C<sub>28</sub>H<sub>22</sub>N<sub>2</sub>O<sub>18</sub>Sm<sub>2</sub> (No. 2) by r2SCAN+rVV10 (remark: 4f levels left out) → theoretical minimum vertical gap between the valence and conduction bands 3.35 eV
ammonium heptafluoroprotactinate (No. 14) by HSE06 → theoretical minimum vertical gap between the valence and conduction bands 6.35 eV, theoretical band gap in the presence of spin-orbit coupling 5.98 eV, theoretical E<sub>g</sub>^dir (with SOC) 5.98 eV